Simulation summary

orthorhombic AsBiSe (Pnma, #62), Sn incorporated on the As sublattice (Sn_{As}), 1 in every 8 substituted; PBEsol+D3(BJ); density of electronic states g(E) within roughly 0.4 eV on either side of the Fermi level 0.199 states/eV per atom